Within r2SCAN, Sc4Cu3Au2 (C2/m, no. 12) is found to have a computed band gap including spin-orbit coupling of 0.00 eV. MgHf8 (I4/mmm, no. 139) was studied in r2SCAN, where its hafnium 5d density of states at the Fermi energy per eV per hafnium atom equals 0.67.